When AgInSnTe3Se in P1 is calculated with r²SCAN, the hole conductivity effective mass (directional harmonic mean) is 0.261 m_0, the highest zone-center phonon frequency of the computed cell is 210.6 1/cm and the formation energy referenced to the I-4 phases of AgInSnTe4 and AgInSnSe4 is 5.748 meV/atom. We ran rev-vdW-DF2 on LaY2Cd in P4/mmm and found that its V/N is 30.3 Å3/atom. We ran GGA-PBEsol on monoclinic NiP2 (+1.5% (010) biaxial strain) and found that its wavenumber of the lowest-lying optical phonon at the Brillouin zone centre (negative if imaginary) is 97.92 1/cm. When Zn2Sc2Zr in I4/mmm is calculated with HSE, the bulk modulus B is 75 GPa.